Simulation summary

Calculations on hexagonal MnPdAs (space group P-62m, no. 189) with SevenNet-0 (machine-learned potential) yield a heat of formation of -0.26 eV per atom.

With WC, we obtain for zavaritskite (BiOF) (space group P4/nmm) (remark: doubtful: it includes the strain energy of another functional's geometry) a heat of formation of -1.82 eV per atom.

Calculations on hexagonal molybdenum sulfide selenide (space group P-6m2, no. 187) with SevenNet-l3i5 (machine-learned potential) (remark: doubtful: it includes the strain energy of another functional's geometry) yield a heat of formation of -0.75 eV per atom.

Calculations on Fe7Pt8Ni (space group Cmmm) with PBEsol yield a heat of formation of -0.19 eV per atom.